Within PBEsol, monoclinic Mg$_6$Hg$_4$S$_2$TeSe$_7$ [Pm] is found to have an enthalpy of mixing ΔH$_{mix}$ from the R3m end members Hg$_2$Mg$_3$SSe$_4$ and Hg$_2$Mg$_3$STe$_4$ of -16.66 meV/atom.